compound  symmetry  functional  heat of formation [eV per atom]
Sr$_3$CdIn$_2$  P4/mmm, no. 123  r²SCAN  -0.47